Computed values

## HgAlInSe4 (space group I-4)
GGA-PBEsol results
me*: 0.11 m₀

## Cs3Cu3As2 (space group R-3m)
r²SCAN+rVV10 results
me*: 0.51 m₀

## LiNbOsGe (space group F-43m)
HSE results
me*: 0.34 m₀

## SrAs2Se4 (space group P1)
r²SCAN results
me*: 0.34 m₀